Task: estimate the HSE06 result for a pair made of an oxygen vacancy defect and a tin dopant on a zinc site in zinc oxide (in its lowest form at each charge) (remark: not checked against measurements).
Answer: change in defect formation energy at -1.5% volumetric strain under hydrostatic deformation, charge state +2, Fermi level at the VBM 136 meV, change in defect formation energy at +1.5% volumetric strain under hydrostatic deformation, charge state +2, Fermi level at the VBM -146 meV, change in defect formation energy at -2% biaxial strain in the (001) plane for charge state +2, with the Fermi level at the VBM 231 meV, change in defect formation energy at +2% biaxial strain in the (001) plane for charge state +2, with the Fermi level at the VBM -299 meV, E_form(ε = -1%) − E_form(ε = 0), uniaxial σ ∥ [100], q = +2, E_F = E_V, lowest-energy orientation 68 meV and E_form(ε = +1%) − E_form(ε = 0), uniaxial σ ∥ [100], q = +2, E_F = E_V, lowest-energy orientation -10 meV

Q: What does HSE06 give for a pair made of an oxygen vacancy defect and a lanthanum dopant on a zirconium site in zircon-type ZrSiO4 (in its lowest form at each charge) (remark: not checked against measurements)?
A: The change in defect formation energy at -1.5% volumetric strain under hydrostatic deformation, charge state -1, Fermi level at the VBM is 252 meV, the change in defect formation energy at +1.5% volumetric strain under hydrostatic deformation, charge state -1, Fermi level at the VBM is -256 meV, the change in defect formation energy at -2% biaxial strain in the (001) plane for charge state -1, with the Fermi level at the VBM is 414 meV, the change in defect formation energy at +2% biaxial strain in the (001) plane for charge state -1, with the Fermi level at the VBM is -416 meV, the E_form(ε = -1%) − E_form(ε = 0), uniaxial σ ∥ [100], q = -1, E_F = E_V, lowest-energy orientation is 72 meV and the E_form(ε = +1%) − E_form(ε = 0), uniaxial σ ∥ [100], q = -1, E_F = E_V, lowest-energy orientation is -124 meV.

Task: estimate the HSE06 result for a pair made of a vanadium dopant on a silicon site and a gallium dopant on a silicon site in 4H-silicon carbide (in its lowest form at each charge) (remark: the pair may not be bound; not checked against measurements).
Answer: change in defect formation energy at -1.5% volumetric strain under hydrostatic deformation, charge state -2, Fermi level at the VBM 243 meV, change in defect formation energy at +1.5% volumetric strain under hydrostatic deformation, charge state -2, Fermi level at the VBM -238 meV, change in defect formation energy at -2% biaxial strain in the (001) plane for charge state -2, with the Fermi level at the VBM 495 meV, change in defect formation energy at +2% biaxial strain in the (001) plane for charge state -2, with the Fermi level at the VBM -855 meV, E_form(ε = -1%) − E_form(ε = 0), uniaxial σ ∥ [100], q = -2, E_F = E_V, lowest-energy orientation -8 meV and E_form(ε = +1%) − E_form(ε = 0), uniaxial σ ∥ [100], q = -2, E_F = E_V, lowest-energy orientation -208 meV

Task: estimate the HSE06 result for Zn on Al's site in rhombohedral LaAlO3 in R-3c (in its lowest form at each charge) (remark: rough, as the host's stress is far from linear; not checked against measurements).
Answer: change in defect formation energy at -1.5% volumetric strain under hydrostatic deformation, charge state -1, Fermi level at the VBM 183 meV, change in defect formation energy at +1.5% volumetric strain under hydrostatic deformation, charge state -1, Fermi level at the VBM -179 meV, change in defect formation energy at +2% biaxial strain in the (001) plane for charge state -1, with the Fermi level at the VBM -505 meV, E_form(ε = -1%) − E_form(ε = 0), uniaxial σ ∥ [100], q = -1, E_F = E_V, lowest-energy orientation -39 meV and E_form(ε = +1%) − E_form(ε = 0), uniaxial σ ∥ [100], q = -1, E_F = E_V, lowest-energy orientation -85 meV

Task: estimate the HSE06 result for N on O's site next to Y on Ge's site in α-quartz GeO2 in P3121 (in its lowest form at each charge) (remark: the supercell may bias an open shell's anisotropy; not checked against measurements).
Answer: change in defect formation energy at -1.5% volumetric strain under hydrostatic deformation, charge state 0 85 meV, change in defect formation energy at +1.5% volumetric strain under hydrostatic deformation, charge state 0 -88 meV, E_form(ε_biax = -2%) − E_form(ε_biax = 0), (001) plane, q = 0 191 meV, E_form(ε_biax = +2%) − E_form(ε_biax = 0), (001) plane, q = 0 -209 meV, formation enthalpy change of the defect in charge state 0 with uniaxial loading along [100] to -1% strain, preferred orientation -32 meV and formation enthalpy change of the defect in charge state 0 with uniaxial loading along [100] to +1% strain, preferred orientation -78 meV

Task: estimate the HSE06 result for a pair made of interstitial hydrogen and a titanium dopant on a hafnium site in ferroelectric orthorhombic hafnium oxide (in its lowest form at each charge) (remark: not checked against measurements).
Answer: change in defect formation energy at -1.5% volumetric strain under hydrostatic deformation, charge state +1, Fermi level at the VBM -72 meV, change in defect formation energy at +1.5% volumetric strain under hydrostatic deformation, charge state +1, Fermi level at the VBM 53 meV, change in defect formation energy at -2% biaxial strain in the (001) plane for charge state +1, with the Fermi level at the VBM -184 meV, change in defect formation energy at +2% biaxial strain in the (001) plane for charge state +1, with the Fermi level at the VBM 90 meV, formation energy change ΔE_form at the VBM for defect charge +1 (uniaxial stress ∥ [100], -1% strain) -1 meV and formation energy change ΔE_form at the VBM for defect charge +1 (uniaxial stress ∥ [100], +1% strain) -7 meV

Q: What does HSE06 give for Cu on Ga's site next to Ga on As's site in zinc-blende GaAs in F-43m (in its lowest form at each charge)?
A: The change in defect formation energy at -1.5% volumetric strain under hydrostatic deformation, charge state -2, Fermi level at the VBM is 11 meV, the change in defect formation energy at +1.5% volumetric strain under hydrostatic deformation, charge state -2, Fermi level at the VBM is -20 meV, the formation energy relative to the unstrained crystal at -2% biaxial strain in the (001) plane, most stable orientation, defect charge -2, Fermi energy at the valence band edge is -189 meV, the formation energy relative to the unstrained crystal at +2% biaxial strain in the (001) plane, most stable orientation, defect charge -2, Fermi energy at the valence band edge is -337 meV, the E_form(ε = -1%) − E_form(ε = 0), uniaxial σ ∥ [110], q = -2, E_F = E_V, lowest-energy orientation is -166 meV and the E_form(ε = +1%) − E_form(ε = 0), uniaxial σ ∥ [110], q = -2, E_F = E_V, lowest-energy orientation is -116 meV.

Task: estimate the HSE06 result for a pair made of a lanthanum dopant on an aluminum site and a germanium dopant on an aluminum site in corundum (alumina) (in its lowest form at each charge) (remark: not checked against measurements).
Answer: change in defect formation energy at -1.5% volumetric strain under hydrostatic deformation, charge state +1, Fermi level at the VBM 467 meV, change in defect formation energy at +1.5% volumetric strain under hydrostatic deformation, charge state +1, Fermi level at the VBM -454 meV, change in defect formation energy at -2% biaxial strain in the (001) plane for charge state +1, with the Fermi level at the VBM 1384 meV, change in defect formation energy at +2% biaxial strain in the (001) plane for charge state +1, with the Fermi level at the VBM -1066 meV, E_form(ε = -1%) − E_form(ε = 0), uniaxial σ ∥ [100], q = +1, E_F = E_V, lowest-energy orientation 236 meV and E_form(ε = +1%) − E_form(ε = 0), uniaxial σ ∥ [100], q = +1, E_F = E_V, lowest-energy orientation -193 meV

Q: What does HSE06 give for a zinc–selenium divacancy in zinc selenide (in its lowest form at each charge) (remark: not checked against measurements)?
A: The change in defect formation energy at -1.5% volumetric strain under hydrostatic deformation, charge state 0 is 10 meV, the change in defect formation energy at +1.5% volumetric strain under hydrostatic deformation, charge state 0 is -27 meV, the formation energy shift for q = 0 under -2% in-plane biaxial strain on (001), energetically preferred orientation is -21 meV, the formation energy shift for q = 0 under +2% in-plane biaxial strain on (001), energetically preferred orientation is -58 meV, the formation enthalpy change of the defect in charge state 0 with uniaxial loading along [110] to -1% strain, preferred orientation is -7 meV and the formation enthalpy change of the defect in charge state 0 with uniaxial loading along [110] to +1% strain, preferred orientation is -18 meV.

Q: What does HSE06 give for Pt on Si's site next to interstitial C in diamond cubic Si in Fd-3m (in its lowest form at each charge)?
A: The change in defect formation energy at -1.5% volumetric strain under hydrostatic deformation, charge state -1, Fermi level at the VBM is 3 meV, the change in defect formation energy at +1.5% volumetric strain under hydrostatic deformation, charge state -1, Fermi level at the VBM is -4 meV, the formation energy relative to the unstrained crystal at -2% biaxial strain in the (001) plane, most stable orientation, defect charge -1, Fermi energy at the valence band edge is -672 meV, the formation energy relative to the unstrained crystal at +2% biaxial strain in the (001) plane, most stable orientation, defect charge -1, Fermi energy at the valence band edge is -480 meV, the E_form(ε = -1%) − E_form(ε = 0), uniaxial σ ∥ [110], q = -1, E_F = E_V, lowest-energy orientation is -213 meV and the E_form(ε = +1%) − E_form(ε = 0), uniaxial σ ∥ [110], q = -1, E_F = E_V, lowest-energy orientation is -161 meV.

Task: estimate the HSE06 result for a pair made of an oxygen vacancy defect and a zinc dopant on a copper site in cuprite cuprous oxide (in its lowest form at each charge) (remark: not checked against measurements).
Answer: change in defect formation energy at -1.5% volumetric strain under hydrostatic deformation, charge state +1, Fermi level at the VBM -177 meV, change in defect formation energy at +1.5% volumetric strain under hydrostatic deformation, charge state +1, Fermi level at the VBM 163 meV, formation energy relative to the unstrained crystal at -2% biaxial strain in the (001) plane, most stable orientation, defect charge +1, Fermi energy at the valence band edge -10 meV, formation energy relative to the unstrained crystal at +2% biaxial strain in the (001) plane, most stable orientation, defect charge +1, Fermi energy at the valence band edge 161 meV, E_form(ε = -1%) − E_form(ε = 0), uniaxial σ ∥ [110], q = +1, E_F = E_V, lowest-energy orientation 12 meV and E_form(ε = +1%) − E_form(ε = 0), uniaxial σ ∥ [110], q = +1, E_F = E_V, lowest-energy orientation 30 meV

Q: What does HSE06 give for S on P's site next to a vacancy of Ga in zinc-blende GaP in F-43m (in its lowest form at each charge) (remark: not checked against measurements)?
A: The change in defect formation energy at -1.5% volumetric strain under hydrostatic deformation, charge state -1, Fermi level at the VBM is -88 meV, the change in defect formation energy at +1.5% volumetric strain under hydrostatic deformation, charge state -1, Fermi level at the VBM is 66 meV, the formation energy relative to the unstrained crystal at +2% biaxial strain in the (001) plane, most stable orientation, defect charge -1, Fermi energy at the valence band edge is -106 meV, the E_form(ε = -1%) − E_form(ε = 0), uniaxial σ ∥ [110], q = -1, E_F = E_V, lowest-energy orientation is -134 meV and the E_form(ε = +1%) − E_form(ε = 0), uniaxial σ ∥ [110], q = -1, E_F = E_V, lowest-energy orientation is -30 meV.